Calculated properties

[r²SCAN] amorphous In-Ga-Zn oxide (In:Ga:Zn = 3:1:1), O atom (bonded to 3 In; 2.80 Å from the defect) at an O vacancy (charge +2; the missing O was bonded to 4 In; nearest metals In at 2.2 Å, In at 2.4 Å, In at 2.5 Å, In at 2.8 Å and Zn at 3.3 Å) (remark: such values missed their lab check; a learned potential made the glass; includes a lasting rearrangement of the glass): ¹⁷O quadrupolar coupling constant C_Q = 4.76 MHz, electric-field-gradient (EFG) asymmetry η = 0.38
[rev-vdW-DF2//r2SCAN+rVV10] H/Ge(110) surface, H-covered everywhere but the reaction site, reaction F* + H* → HF(g) (recombinative desorption) at two top atoms that face each other across a trough (Ge-F and Ge-H), slab model with a 1.36 nm² lateral cell (remark: r2SCAN+rVV10 missed its lab check on barriers; no saddle was found): E_act = 1.85 eV
[r2SCAN on HSE06 geometries] monoclinic zirconium(IV) oxide, defect pair of zirconium-site hafnium and oxygen-site nitrogen (HfZr–NO), charge 0, spin 1/2, on the O site with 3 Zr at a mean 2.09 Å, about C1 symmetry, nucleus: O with 3 Zr at 2.05 to 2.15 Å, 2.83 Å from the atom with the most spin (remark: this charge is never the stable one): net spin within the atom's Voronoi cell = 0.029 electrons
[rev-vdW-DF2] the reaction cyclo[CH(SiCl3)CHCHCHCH]* → (Cp)* + SiCl3* on Si-terminated Mo5Si3(110) (remark: this method missed its lab check): E_TS − E_IS, with the adsorbed reactant as initial state = 1.83 eV, saddle-point energy with respect to the gaseous reactant = 0.14 eV
[binary-encounter-Bethe (BEB) theory on G0W0 levels//ωB97X-D3(BJ)] gaseous Ru(CO)4(OH2), name: aquatetracarbonylruthenium (remark: not checked against measurements): total EI cross section (8 eV) = 0.0427 Å², total EI cross section (10 eV) = 0.764 Å², total EI cross section (12 eV) = 1.76 Å², total EI cross section (15 eV) = 3.09 Å², total EI cross section (20 eV) = 6.90 Å², total EI cross section (30 eV) = 13.2 Å²
[RPBE] Ni3Sn4 [C2/m] (remark: not checked against measurements): total EPC strength λ = 0.276, xx component of the transport electron-phonon coupling constant λ_tr (along a) = 0.286, λ_tr,yy (along b) = 0.284, zz element of the transport electron-phonon coupling tensor λ_tr = 0.287, logarithmic mean phonon energy, ω_log = 12.8 meV
[DD-PBE0 on HSE06 geometries] anatase (titanium(IV) oxide), defect pair of oxygen-site nitrogen and oxygen-site nitrogen (NO–NO), charge -1, spin 1/2, about C1 symmetry, nucleus: N with 3 Ti at 1.87 to 1.92 Å, part of the defect, 2.7 Å from the atom with the most spin (remark: this charge is never the stable one): isotropic ¹⁴N hfcc = 8.55 MHz, axial part b of the ¹⁴N hyperfine interaction (A∥ = a_iso + 2b) = 5.69 MHz, ¹⁴N nuclear quadrupole coupling constant = 1.91 MHz, net spin within the atom's Voronoi cell = 0.120 electrons
[r²SCAN] c-boron nitride, boron-site calcium (CaB) (remark: this charge state isn't settled): Bader charge of the Ca atom in charge state +2 = 1.37 e, Bader charge of the Ca atom in charge state +1 = 1.35 e
[LDA on r2SCAN+rVV10 geometries] (0001)-oriented wurtzite-type Al0.67Sc0.33N between Ru(0001) electrodes at zero bias, 8 cation planes thick, ordered alloy with zigzag chains of the rarer cation, hcp Ru strained to fit the film, abrupt single-domain model, with 1/3 N removed for each outermost cation at its top interface, polarized away from the top interface (remark: the same calculation in HSE06 missed its lab check): n-type Schottky barrier with polarisation pointing away from the interface = 1.01 eV, Schottky barrier for electrons Φ_Bn (P toward the contact) = 1.42 eV, p-type Schottky barrier with polarisation pointing away from the interface = 1.78 eV, p-type Schottky barrier with polarisation pointing towards the interface = 1.38 eV
[r2SCAN+rVV10] a 6-layer stack of WSe2 in AbA CaC AbA BcB AbA BcB stacking, sites lettered from the bottom, anions in capitals (remark: not checked against measurements): site-averaged electrostatic potential difference φ_5 − φ_4 (layers indexed bottom to top) = 46.5 mV, interlayer electron transfer from layer 4 up to layer 5 = -1.50 ×10¹² cm⁻², site-averaged electrostatic potential difference φ_6 − φ_5 (layers indexed bottom to top) = -53.7 mV, interlayer electron transfer from layer 5 up to layer 6 = 1.51 ×10¹² cm⁻²
[harmonic transition-state theory on rev-vdW-DF2] reaction Ni(dmap)2* → Ni(dmap)* + dmap* on Al/Ni-terminated NiAl(110) precovered with 1.8 dmap per nm², 1.64 nm² cell, dmap: 1-dimethylamino-2-propoxide (remark: this method missed its lab check on clean surfaces' barriers; the layer rearranges into a higher form than its reference, and a lower one may exist; the search may have missed a lower arrangement of the layer; any barrier to entering the layer is left out; DFT didn't follow the whole path; may be too fast, as any rise to the separated fragments isn't counted): log10 of the reactive sticking coefficient at 300 °C, neglecting site blocking by the layer = -7.9
[rev-vdW-DF2] HfO2(-111) (monoclinic, hydroxylated, terminal OH 2.3/nm², bridging OH 2.3/nm²), band of the C-C stretch of CH bonded to two C and Hf (mixed with the bend of CH bonded to two C and Hf; the higher in wavenumber of 2 such; 4 modes per cell) at the reacting site after the step O-H* + HfCp2Cl2 → O-Hf(C5H5)2Cl* + HCl, computational cell 1.3 nm² in area (remark: such values missed their lab check in r2SCAN+rVV10; the product may have lower forms): intensity-weighted band center in the harmonic approximation = 1363 1/cm
[r²SCAN] amorphous In-Zn oxide (In:Zn = 1:1), Zn atom (with a share of the trapped electrons; neighbours O at 1.94 and 1.99 Å; H at 1.88 Å; nearest metal Zn at 2.76 Å; 1.88 Å from the defect) at an O vacancy holding one H (charge -1; as H on metal; the missing O was bonded to 1 In and 2 Zn; nearest metals Zn at 1.8 Å, In at 2.4 Å, Zn at 2.4 Å, In at 3.4 Å and Zn at 3.7 Å) (remark: a learned potential made the glass; it may ionize in a larger cell; metals trap two of the electrons, and in HSE06 such forms are almost never as stable as charge +1): s-electron gain inside the atomic sphere vs. the same atom with no defect = 0.06
[G₀W₀@r2SCAN + r2SCAN relaxation energies] diamond (carbon), substitutional iodine atom (IC) (remark: the host's gap may be too narrow; not converged with the cell's size; not checked against measurements): transition level ε(+/0) measured from the VBM = 3.58 eV
[DD-PBE0 on HSE06 geometries] α-gallium mononitride, defect pair of gallium-site cadmium and gallium-site manganese (CdGa–MnGa), charge -1, spin 2, about Cs symmetry, nucleus: N with 1 Mn at 1.87 Å, 2 Ga at 1.90 Å and 1 Cd at 2.22 Å, 1.87 Å from the atom with the most spin (remark: the sign means little, as η is near 1): ¹⁴N nuclear quadrupole coupling constant = 1.21 MHz
[HISS] a Si vacancy near the interface of SiO2 on Si0.5Ge0.5(001) strained to Si, 7.9 Å into the Si0.5Ge0.5 from interface 1, at a site bonded to 2 Ge + 2 Si, Fermi level at the VBM of Si0.5Ge0.5, against Si (remark: one site in one model; not checked against measurements): E_form(q = 0) = 3.83 eV, E_form(q = -1) = 4.30 eV, E_form(q = -2) = 5.08 eV
[HSE06] B4 zinc monoxide, zinc-site osmium (OsZn), charge +3, spin 1/2, about Cs symmetry, nucleus: O with 1 Os at 2.02 Å and 3 Zn at 2.06 to 2.08 Å, 2.02 Å from the atom with the most spin: net p-electron spin within the atom's projector augmented-wave sphere = 0.037 electrons
[HSE06] polar-oriented GaN with Si3N4 overlayers, Ga atom (bonded to 3 N at 1.95 to 1.99 Å and 1 Ga at 2.84 Å; 1.9 Å from the defect's centre; 6.0 Å into the GaN from the interface at the Ga face (0001) of GaN) at an N vacancy (charge 0; spin moment 1 μB; 6.0 Å into the GaN from the interface at the N face (000-1) of GaN) in a stack (remark: one small model of the interface): gallium partial atomic charge (IAO scheme, ground state) = 0.62 e
[RPBE//rev-vdW-DF2] Rh(acac)(CO)2(ads) → Rh(CO)2(ads) + acac(ads) on Rh(211) at a precoverage of 11.2 B nm⁻², 1.78 nm² cell, acac: acetylacetonate (remark: the surface itself rearranges; no saddle, and the path may rise further): maximum energy along the proposed reaction path, relative to the adsorbed reactant = 0.97 eV
[DD-PBE0 on HSE06 geometries] alpha-aluminum(III) oxide [R-3c], defect pair of oxygen-site fluorine and aluminum-site zirconium (FO–ZrAl), charge -1, spin 1/2, about C1 symmetry, nucleus: F with 1 Al at 1.73 Å and 1 Zr at 2.11 Å, part of the defect, 2.11 Å from the atom with the most spin: ¹⁹F isotropic hyperfine interaction A_iso = 57.1 MHz, axial component b of the fluorine-19 hyperfine interaction (A∥ = a_iso + 2b) = 58.4 MHz, net spin within the atom's Voronoi cell = 0.063 electrons
[HSE06 on r2SCAN+rVV10 geometries] rock salt Al0.75Sc0.25N with As on 8.33% of the anion sites, stress-free, one quasi-random Al36Sc12N44As4 cell (remark: the same calculation in r2SCAN+rVV10 missed its lab check): total energy difference with respect to the wurtzite phase = 308.3 meV per formula unit
[r2SCAN+rVV10] AlN(10-10) with 1 ML of OH on Al and 1 ML of H on N (1 ML = one per top-layer atom of that element), Cl atom (bonded to Al; accepting an H bond from O) of intact adsorbed AlMe2Cl, coverage = 1.08/nm2 (remark: the surface is metastable, as it has a lower form): d_Cl-Al = 2.22 Å, H···A hydrogen-bond length (accepted from O) = 2.30 Å, height above the topmost non-hydrogen atom of the adsorbate-free surface = 1.4 Å
[harmonic transition-state theory on rev-vdW-DF2] reaction CoCp(CO)2* → CoCp(CO)* + CO* on Co/Si-terminated CoSi(100) precovered with 5.1 I per nm², slab area 1.56 × 10⁻¹⁴ cm² per cell (remark: this method missed its lab check on clean surfaces' barriers; may be too fast, as any rise to the separated fragments isn't counted): log10 k_fwd (s⁻¹) at 200 °C = 6.0, log10 k_fwd (s⁻¹) at 300 °C = 7.1, log10 k_fwd (s⁻¹) at 400 °C = 8.0, log10 of the reactive sticking coefficient at 300 °C, neglecting site blocking by the layer = -7.7
[harmonic transition-state theory on r2SCAN+rVV10//rev-vdW-DF2] elementary step Ir(acac)(CO)2* → Ir(CH3C(O)CC(CH3)O)(CO)2* + H* on O-precovered Ir(111) (7.4 O/nm²), 1.61 nm² cell, acac: acetylacetonate (remark: the same calculation in rev-vdW-DF2 missed its lab check on clean surfaces' barriers; the barrier may be far too high, as the path may not begin at the reactant's lowest pose; may be too fast, as any rise to the separated fragments isn't counted): log10 k_fwd (s⁻¹) at 200 °C = -2.2, log10 k_fwd (s⁻¹) at 300 °C = 0.3, log10 k_fwd (s⁻¹) at 400 °C = 2.1